DFT results

## the second transition state in the aqueous cleavage of the In-O bond of In(OH)2(H2O)-OIn(OH)2(H2O) (a cluster model of In2O3) by Cl⁻, 3 further explicit waters, etchant at 1 mol/L, a path on which the metal first binds the new group; at this point: In-O breaks
B3LYP-D4/C-PCM results
In-O distance (bond to the leaving group): 2.939 Å
magnitude of the imaginary frequency: 111 cm-1

## an O vacancy near the interface of amorphous Al2O3 on β-Ga2O3(-201), 3.1 Å into the amorphous Al2O3 from interface 1
TASK results
remark: one site in one model; a lower structure may be missing; the same calculation in HSE06 missed its lab check
transition level above valence band of β-Ga2O3 (+2/0): 4.21 eV